Calculated properties

formula, space group, theory, remark, average volume per atom [Å^3/atom]
monoclinic Ti₂GeO₆, "C2, no. 5", GGA-PBEsol, doubtful, 17.1
trigonal Zr₁₀AlGaPb₆ intermetallic, "P3̄1m, no. 162", PET-MAD-S 1.6 (machine-learned potential), -, 22.3